| formula | system | functional | remark | thermodynamic threshold (T = 0 K) [eV] |
|---|---|---|---|---|
| gas-phase dissociative ionization e⁻ + AlMe(NMe2)2 → AlMe(NMe2)⁺ + NMe2 + 2 e⁻ | - | CCSD(T)//ωB97X-D3(BJ) | not checked against measurements | 10.25 |
| gas-phase dissociative electron attachment e⁻ + Zr(NMe2)3(O2CH) → Zr(NMe2)3⁻ + O2CH | - | ωB97M-V//ωB97X-D3(BJ) | not checked against measurements | 5.70 |
| gas-phase reaction Nb(iPr)Cl4 + e⁻ → NbCl4⁺ + iPr• + 2 e⁻ | - | B2GP-PLYP-D3(BJ)//ωB97X-D3(BJ) | not checked against measurements | 9.19 |
| gas-phase dissociative electron attachment e⁻ + LaEt3 → LaEt2 + C2H5⁻ | - | ωB97M-V//ωB97X-D3(BJ) | not checked against measurements | 3.04 |
| gas-phase ion-pair formation e⁻ + Sb(NEtMe)2(OH) → Sb(NEtMe)(OH)⁻ + NEtMe⁺ (rearranged) + e⁻ | - | PBE0-D3(BJ)//ωB97X-D3(BJ) | not checked against measurements | 6.53 |
| gas-phase ion-pair dissociation e⁻ + TeCl(NiPr2) → Te(NiPr2)⁺ + Cl⁻ + e⁻ | - | ωB97M-V//ωB97X-D3(BJ) | not checked against measurements; a ground state's spin is unsure; spin-contaminated | 6.33 |
| gas-phase electron-impact dissociative ionization of AlBr3·py to neutral AlBr3 + pyridine⁺, with 2 electrons outgoing | py: pyridine | CCSD(T)//ωB97X-D3(BJ) | not checked against measurements | 10.93 |
| gas-phase dissociative electron attachment e⁻ + Co(CO)2(NO)(NMe3) → Co(CO)(NO)(NMe3)⁻ + CO | - | PBE0-D3(BJ)//ωB97X-D3(BJ) | not checked against measurements | 0.88 |